PET-OMat-S (machine-learned potential) run on vanadium cobalt germanide (VCo6Ge) (space group P4/mmm, tetragonal), neutral cobalt antisite on the vanadium site, 32-atom cell, from the pure elements finished: defect formation energy = 0.79 eV